With ωB97M-V/SMD//B3LYP-D4, we obtain for the aqueous cleavage of the Si-N bond of Si(NH2)2F-NHSiH3 (a cluster model of silicon nitride) by H3PO4 (6 further explicit waters, etchant at 1 mol/L, associative path) (remark: this method missed its lab check; the change with temperature is unreliable; probably overstates the barrier, as another protonated group would leave first; ωB97M-V's Si-N barriers are far below those from measured etch rates) a maximum Gibbs energy rise from the reactants or any minimum to a later transition state at 80 °C of 31.5 kJ/mol, a log₁₀(k_TST/s⁻¹) per bond (80 °C, [etchant] = 1 M) of 8.2, a maximum Gibbs energy rise from the reactants or any minimum to a later transition state at 160 °C of 31.1 kJ/mol and a log₁₀(k_TST/s⁻¹) per bond (160 °C, [etchant] = 1 M) of 9.2.

With ωB97M-V/SMD//B3LYP-D4, we obtain for the aqueous cleavage of the B-O bond of [B(OH)2F-OSiH3]⁻ (a cluster model of borosilicate glass) by water (helped by H3PO4) (dissociative route in 1 M etchant with 3 extra explicit solvent waters) (remark: this method missed its lab check; the change with temperature is unreliable) a maximum Gibbs energy rise from the reactants or any minimum to a later transition state at 80 °C of 36.0 kJ/mol, a log₁₀(k_TST/s⁻¹) per bond (80 °C, [etchant] = 1 M) of 7.5, a maximum Gibbs energy rise from the reactants or any minimum to a later transition state at 160 °C of 51.8 kJ/mol and a log₁₀(k_TST/s⁻¹) per bond (160 °C, [etchant] = 1 M) of 6.7.

With ωB97M-V/SMD//B3LYP-D4, we obtain for the aqueous cleavage of the Si-O bond of Si(OH)3-OH by NH2OH (by its O) (3 added explicit waters, c(etchant) = 1 mol/L, along the associative path) (remark: this method missed its lab check; the change with temperature is unreliable) a maximum Gibbs energy rise from the reactants or any minimum to a later transition state at 80 °C of 86.2 kJ/mol and a log₁₀(k_TST/s⁻¹) per bond (80 °C, [etchant] = 1 M) of 0.1.

With ωB97M-V/SMD//B3LYP-D4, we obtain for wet-chemical Si-H bond oxidation by aqueous HOCl in a Si(SiH3)3-H cluster representing silicon (3 extra explicit waters, c(etchant) = 1 mol/L, oxidation in one step) (remark: this method missed its lab check; the change with temperature is unreliable; B3LYP-D4 and ωB97M-V disagree, so the saddle may be misplaced) a maximum Gibbs energy rise from the reactants or any minimum to a later transition state at 80 °C of 156.2 kJ/mol and a log₁₀(k_TST/s⁻¹) per bond (80 °C, [etchant] = 1 M) of -10.2.

With ωB97M-V/SMD//B3LYP-D4, we obtain for the aqueous cleavage of the Si-O bond of SiF3-OSi(CH3)3 (a cluster model of a silylated oxide or low-k film) by acid hydrolysis with H3O⁺ (3 further explicit waters, etchant at 1 mol/L, associative path) (remark: this method missed its lab check; the change with temperature is unreliable) a maximum Gibbs energy rise from the reactants or any minimum to a later transition state at 80 °C of 88.5 kJ/mol, a log₁₀(k_TST/s⁻¹) per bond (80 °C, [etchant] = 1 M) of -0.2, a maximum Gibbs energy rise from the reactants or any minimum to a later transition state at 160 °C of 107.1 kJ/mol and a log₁₀(k_TST/s⁻¹) per bond (160 °C, [etchant] = 1 M) of 0.0.

With ωB97M-V/SMD//B3LYP-D4, we obtain for Si–O bond cleavage in SiF3-OSi(OH)3 (a cluster model of SiO2) by HF2⁻ in aqueous solution (3 added explicit waters, c(etchant) = 1 mol/L, along the associative path) (remark: this method missed its lab check; the change with temperature is unreliable) a maximum Gibbs energy rise from the reactants or any minimum to a later transition state at 80 °C of 24.4 kJ/mol and a log₁₀(k_TST/s⁻¹) per bond (80 °C, [etchant] = 1 M) of 9.3.

Calculations on the Ge-H cleavage reaction between F⁻(aq) and the Ge(SiH3)2(OH)-H cluster model of SiGe (3 added explicit waters, c(etchant) = 1 mol/L, along the associative path) with ωB97M-V/SMD//B3LYP-D4 (remark: this method missed its lab check; the change with temperature is unreliable; ωB97M-V's barriers for Ge and SiGe are far above those from measured etch rates) yield a maximum Gibbs energy rise from the reactants or any minimum to a later transition state at 80 °C of 156.4 kJ/mol and a log₁₀(k_TST/s⁻¹) per bond (80 °C, [etchant] = 1 M) of -10.3.

With ωB97M-V/SMD//B3LYP-D4, we obtain for the aqueous cleavage of the As-O bond of As(OH)2-OAs(OH)2 (a cluster model of the native oxide of a III-V compound of As) by HF with H3O⁺ (3 further explicit waters, etchant at 1 mol/L, its parts already together, direct path with no adduct) (remark: this method missed its lab check; the change with temperature is unreliable) a maximum Gibbs energy rise from the reactants or any minimum to a later transition state at 80 °C of 61.3 kJ/mol and a log10 of the Eyring rate constant per bond (s⁻¹) at 80 °C and 1 M preassociated etchant of 3.8.

Calculations on the aqueous-phase reaction in which peroxyacetic acid oxidizes the Ge-Ge bond of the germanium model cluster GeHF2-GeH3 (with 3 extra water molecules treated explicitly, 1 mol L⁻¹ etchant, oxidation via a multistep mechanism) with ωB97M-V/SMD//B3LYP-D4 (remark: this method missed its lab check; the change with temperature is unreliable; ωB97M-V's barriers for Ge and SiGe are far above those from measured etch rates) yield a maximum Gibbs energy rise from the reactants or any minimum to a later transition state at 80 °C of 126.5 kJ/mol and a log₁₀(k_TST/s⁻¹) per bond (80 °C, [etchant] = 1 M) of -5.8.

With ωB97M-V/SMD//B3LYP-D4, we obtain for the aqueous cleavage of the Si-N bond of Si(NH2)2-NH in the ring Si(NH2)2NH(SiH2NH)2 (a cluster model of silicon nitride) by acid hydrolysis with H3O⁺ (3 further explicit waters, etchant at 1 mol/L, associative path) (remark: this method missed its lab check; the change with temperature is unreliable; probably overstates the barrier, as another protonated group would leave first; another path, with a much lower barrier, may be taken instead; ωB97M-V's Si-N barriers are far below those from measured etch rates) a maximum Gibbs energy rise from the reactants or any minimum to a later transition state at 80 °C of 70.6 kJ/mol, a log₁₀(k_TST/s⁻¹) per bond (80 °C, [etchant] = 1 M) of 2.4, a maximum Gibbs energy rise from the reactants or any minimum to a later transition state at 160 °C of 73.2 kJ/mol and a log₁₀(k_TST/s⁻¹) per bond (160 °C, [etchant] = 1 M) of 4.1.

Calculations on the Si–N bond-breaking reaction between H3PO4 and Si(NH2)3-NH2 (silicon nitride in the cluster approximation) under aqueous conditions (3 added explicit waters, c(etchant) = 1 mol/L, along the associative path) with ωB97M-V/SMD//B3LYP-D4 (remark: this method missed its lab check; the change with temperature is unreliable; ωB97M-V's Si-N barriers are far below those from measured etch rates) yield a maximum Gibbs energy rise from the reactants or any minimum to a later transition state at 80 °C of 41.7 kJ/mol, a log₁₀(k_TST/s⁻¹) per bond (80 °C, [etchant] = 1 M) of 6.7, a maximum Gibbs energy rise from the reactants or any minimum to a later transition state at 160 °C of 42.6 kJ/mol and a log₁₀(k_TST/s⁻¹) per bond (160 °C, [etchant] = 1 M) of 7.8.

With ωB97M-V/SMD//B3LYP-D4, we obtain for the wet-etch step in which HF(aq) with HCl(aq) cleaves the Si-Si bond of Si(SiH3)(OH)2-SiH3 (cluster model of Si) (1 M pre-complexed etchant, +3 explicit H2O, associative route) (remark: this method missed its lab check; the change with temperature is unreliable) a maximum Gibbs energy rise from the reactants or any minimum to a later transition state at 80 °C of 95.3 kJ/mol and a log10 of the Eyring rate constant per bond (s⁻¹) at 80 °C and 1 M preassociated etchant of -1.2.

With ωB97M-V/SMD//B3LYP-D4, we obtain for the breaking of the Si–Cl bond in SiCl2(OH)-Cl by aqueous HF2⁻ (3 added explicit waters, c(etchant) = 1 mol/L, along the associative path) (remark: this method missed its lab check; the change with temperature is unreliable) a maximum Gibbs energy rise from the reactants or any minimum to a later transition state at 80 °C of 40.8 kJ/mol and a log₁₀(k_TST/s⁻¹) per bond (80 °C, [etchant] = 1 M) of 6.8.

Calculations on aqueous Si-N scission of Si(NH2)3-N(SiH3)2 (SiN cluster model) by 2 HF (1 M pre-complexed etchant, +3 explicit H2O, associative route) with ωB97M-V/SMD//B3LYP-D4 (remark: this method missed its lab check; the change with temperature is unreliable; probably overstates the barrier, as another protonated group would leave first; another path, with a much lower barrier, may be taken instead; ωB97M-V's Si-N barriers are far below those from measured etch rates) yield a maximum Gibbs energy rise from the reactants or any minimum to a later transition state at 80 °C of 80.3 kJ/mol and a log10 of the Eyring rate constant per bond (s⁻¹) at 80 °C and 1 M preassociated etchant of 1.0.

Calculations on the breaking of the Si–Cl bond in SiCl3-Cl by aqueous HF2⁻ (3 added explicit waters, c(etchant) = 1 mol/L, along the associative path) with ωB97M-V/SMD//B3LYP-D4 (remark: this method missed its lab check; the change with temperature is unreliable) yield a maximum Gibbs energy rise from the reactants or any minimum to a later transition state at 80 °C of 50.9 kJ/mol and a log₁₀(k_TST/s⁻¹) per bond (80 °C, [etchant] = 1 M) of 5.3.

With ωB97M-V/SMD//B3LYP-D4, we obtain for the aqueous cleavage of the Hf-O bond of Hf(OH)3-OSi(OH)3 (a cluster model of a silicate of Hf) by acid hydrolysis with H3O⁺ (hydrolysis reaction, 3 additional explicit waters, etchant concentration 1 mol/L) (remark: this method missed its lab check; the change with temperature is unreliable; the metal has fewer neighbors than in many solids, so may react far more easily than its film; the metal may hold too few waters; ωB97M-V's barriers on metals are below measured ones; forms with a further bridge, which can be much lower, were left out) a maximum Gibbs energy rise from the reactants or any minimum to a later transition state at 80 °C of 68.0 kJ/mol, a log₁₀(k_TST/s⁻¹) per bond (80 °C, [etchant] = 1 M) of 2.8, a maximum Gibbs energy rise from the reactants or any minimum to a later transition state at 160 °C of 70.6 kJ/mol and a log₁₀(k_TST/s⁻¹) per bond (160 °C, [etchant] = 1 M) of 4.4.